Calculated properties

Task: estimate the r2SCAN result for interstitial Ti in monoclinic HfO2 (total spin moment of 0 μB in the +4 charge state and 1 μB in the +3 charge state) (remark: the host also self-traps holes; such barriers missed their lab check, and real ones can be far lower).
Answer: ΔEb for hole capture, q = +3 (classical, from potential energy curves along the configuration coordinate) 0.04 eV and Marcus activation energy for hole capture by the defect in charge state +3 0.04 eV

Q: What does B3LYP-D4/C-PCM give for Ge-H bond oxidation by H2O2 in water (SiGe cluster model Ge(SiH3)(OH)2-H) (one-step oxidation pathway at c_etchant = 1 M, model with 3 additional explicit H₂O) (remark: this method missed its lab check; B3LYP-D4 and ωB97M-V disagree, so the saddle may be misplaced; ωB97M-V's barriers for Ge and SiGe are far above those from measured etch rates)?
A: The Gibbs free energy increase at 25 °C between the two points that define the ωB97M-V barrier is 110.9 kJ/mol.

Q: What does rev-vdW-DF2 give for S on O's site in free-standing monolayer SnO (remark: an unsure charge correction; such values missed their lab check)?
A: The charge-state transition level (-1/-2) referenced to the VBM is 3.15 eV, the charge-state transition level (-1/-2) under the CBM is -0.10 eV and the (-1/-2) charge transition level relative to the vacuum level is -2.44 eV.

Q: What does r²SCAN on HSE06 geometries give for a F substitutional on C paired with interstitial N in 4H-SiC (P6_3mc) (4H polytype, charge +1, spin 1/2, on the hexagonal site of C, about Cs symmetry, nucleus: Si with 3 C at 1.85 to 1.89 Å and 1 N at 1.86 Å, 1.86 Å from the atom with the most spin, mean of 2 alike) (remark: a lower, rearranged state exists; the isotropic part lacks core polarization)?
A: The ²⁹Si a_iso is 2.05 MHz and the b(²⁹Si) (A∥ = a + 2b) is -0.65 MHz.

Task: estimate the r2SCAN result for an In atom (with a share of the trapped electrons; neighbours O at 2.03, 2.11 and 2.18 Å; nearest metal In at 2.72 Å; 3.72 Å from the defect) at interstitial H (charge -1; as a hydroxyl; nearest metals Zn at 2.6 Å, Zn at 2.6 Å, In at 2.7 Å, Ga at 2.8 Å and Ga at 3.1 Å) in amorphous InGaZnO4 of low density (4.75 g/cm³) (remark: a learned potential made the glass; metals trap two of the electrons, and in HSE06 such forms are almost never as stable as charge +1).
Answer: s-electron gain inside the atomic sphere vs. the same atom with no defect 0.11

Q: What does r²SCAN+rVV10//rev-vdW-DF2 give for the reaction Ru(C6H6)(chd)(g) + 16 Al(CH3)2Cl(g) → RuAl2(s) + 6 AlH(CH3)2(g) + 8 Al(CH3)Cl2(g) + 2 C6H6(g) + C2H2(g) + 10 CH3(g) (chd: 1,3-cyclohexadiene) (remark: this method missed its lab check, putting depositions too far uphill)?
A: The electronic reaction energy ΔEr is 20.98 eV, the Gibbs free energy of reaction at 200 °C and 1 bar partial pressure of each gas is 13.06 eV, the Gibbs free energy of reaction at 300 °C and 1 bar partial pressure of each gas is 11.76 eV and the Gibbs free energy of reaction at 400 °C and 1 bar partial pressure of each gas is 10.45 eV.

Q: What does HSE06 ΔSCF on r²SCAN+rVV10 geometries give for a C atom (bonded to H and 2 C; one of 3 alike) of intact adsorbed pyridine on fluorine-terminated (101) surface of α-cristobalite SiO2 with 4.9 F atoms/nm² (θ = 0.61 nm⁻²) (remark: its lab check passed, but had no case like this)?
A: The C 1s XPS binding energy referred to the vacuum level of the surface before adsorption and calibrated to a single measured peak is 291.74 eV.

Q: What does r²SCAN+rVV10 give for free-standing wz-GaN(10-10) (bulk space group P6_3mc, thickness of 6 cation layers) (uncapped, lattice free to relax in plane, pre-relaxation areas) (remark: not checked against measurements)?
A: The avg. bond length of surface N (CN = 3) is 1.87 angstrom, the average Bader charge of surface N_3c is -1.54 e, the avg. bond length of surface N (CN = 4) is 1.95 angstrom and the average Bader charge of surface N_4c is -1.58 e.